DFT results

According to DFT (PBEsol), Ag [Im-3m] has a density of states within about 0.2 eV of the Fermi energy of 0.280 states/eV per atom, an average v_F of 13.80 10⁵ m/s, an elastic stiffness constant C11 of 106.6 GPa, an elastic stiffness constant C12 of 116.7 GPa and an elastic stiffness constant C44 of 67.03 GPa.

According to DFT (PBE), La2CoZrO6 [Fm-3m] (on the lattice of La2CoTiO6) (remark: doubtful) has a density of states within about 0.2 eV of the Fermi energy of 0.321 states/eV per atom, a DOS spin polarization near E_F of 77.98 % and a highest spin moment of any atom of 0.792 μ_B.